Computed values

formula	space group	system	theory	remark	result
RbCuO	I4/mmm	N substituting for O, 25% N	RPBE	-	net spin magnetic moment per cell 1 μB; largest on-site spin moment 0.181 μB
wolframite NiWO4	-	neutral W_{Ni}, supercell size: 24 atoms	LDA	not the ground state; doubtful: the moment doesn't fit the electron count, so bands are partly filled on this k-mesh	net spin magnetic moment per cell 4.621 μB; largest on-site spin moment 1.201 μB
Ga3Al2PAs4	R3m	S_{As} (site 4 of 4), 25% S doping	r²SCAN	doubtful	net spin magnetic moment per cell 0.079 μB; largest on-site spin moment 0.029 μB
MgO	Fm-3m	neutral Mg vacancy, 32-atom cell	SCAN	-	net spin magnetic moment per cell 2 μB; largest on-site spin moment 0.173 μB
In2PSb	R3m	neutral V_{Sb} (site 1 of 2), supercell size: 32 atoms	r2SCAN+rVV10	doubtful	net spin magnetic moment per cell 0.333 μB; largest on-site spin moment 0.035 μB
Co3Au	Pm-3m	neutral V_{Au}, supercell size: 32 atoms	PBEsol	doubtful	net spin magnetic moment per cell 43.12 μB
double perovskite Ba2MgWO6	Fm-3m	neutral H interstitial, 30-atom cell	r2SCAN+rVV10	doubtful: the moment doesn't fit the electron count, so bands are partly filled on this k-mesh	net spin magnetic moment per cell 0.842 μB; largest on-site spin moment 0.520 μB
AuBr	-	Te substituting for Br in a sheet, 12.5% Te	PBEsol	doubtful: the moment doesn't fit the electron count, so bands are partly filled on this k-mesh	net spin magnetic moment per cell 0.582 μB; largest on-site spin moment 0.185 μB
Ga2TeSe	-	neutral Ga_{Se} in a sheet, supercell size: 36 atoms	PBE	-	net spin magnetic moment per cell 1 μB; largest on-site spin moment 0.105 μB
In2Al3AsSb4	Cm	neutral Sb_{Al} (site 1 of 3), supercell size: 30 atoms	PBEsol+D3	doubtful	net spin magnetic moment per cell 0.179 μB; largest on-site spin moment 0.031 μB
Y3LuO6	R3	Ba substituting for Y (site 1 of 3), 1 in 9	PBE	doubtful	net spin magnetic moment per cell 0.996 μB
MgZnTe2	P3m1	neutral V_{Zn} (site 2 of 2), supercell size: 32 atoms	PBE	doubtful	net spin magnetic moment per cell 0.094 μB